Q: What does DFT (PBEsol) give for BaZn (space group Pm-3m, no. 221)?
A: The volume is 31.7 Å3/atom.

Q: What does DFT-LDA give for a neutral Al-site vacancy (V_Al) in HfTaAl4 (space group F-43m, no. 216) (24-atom supercell, referenced to the pure elements) (remark: doubtful: it includes the strain energy of another functional's geometry)?
A: The formation energy is 0.64 eV.

Q: What does r2SCAN+D3(BJ) give for the InGa3Al2N6 (100) surface (space group C2, no. 5) (14.4-Å-thick slab)?
A: The conduction band minimum below the vacuum level is 3.93 eV.

Q: What does RPA@r2SCAN give for Hf3ZrS8 (space group Cm, no. 8)?
A: The excess enthalpy over a mechanical mixture of P63mc ZrS2 and P63mc HfS2 is -5.100 meV per atom.

Q: What does optB86b-vdW+U give for a neutral O-site vacancy (V_O) (6-fold site) in Mg6NiO8 (space group Fm-3m, no. 225) (60 atoms/cell)?
A: The M_tot per cell is 1.999 Bohr magnetons and the largest on-site spin moment is 0.866 Bohr magnetons.

Q: What does DFT (PBEsol) give for the Ta2Co2Al (100) surface (space group P4/mbm, no. 127) (13.6-Å-thick slab)?
A: The electronic DOS in a window of about ±0.2 eV centered on the Fermi energy is 0.764 states/eV per atom.

Task: estimate the DFT (PBEsol) result for the (100) surface of Nb8Co (space group I4/mmm) (9.6 Å film).
Answer: electronic DOS in a window of about ±0.2 eV centered on the Fermi energy 1.294 states/eV per atom, spin polarisation near the Fermi level 3.64 % and largest on-site spin moment 0.816 Bohr magnetons

Task: estimate the mBEEF result for Sr2WO5 (space group C2) (remark: doubtful).
Answer: conduction-band effective mass 6.16 m₀